DFT results

formula & space group & system & theory & result \\
\hline
Rb2CuCoF6 & Cmmm & - & PBEsol+DMFT at 600 K, paramagnetic & largest instantaneous local moment along one axis by DMFT 2.94 μB; paramagnet's largest lasting local moment along one axis by DMFT 2.9 μB; gap of the paramagnet by DMFT 4.9 eV \\
Cs2Zn3N2S & Cm & - & r2SCAN & net moment 0.00 μB/atom \\
La$_{3}$RhAu$_{4}$Zn & Amm2 & NM calculation & r2SCAN & bulk modulus 78 GPa \\
PdIn2I8 & C2/m & - & optB86b-vdW & energy of formation -0.36 eV/atom \\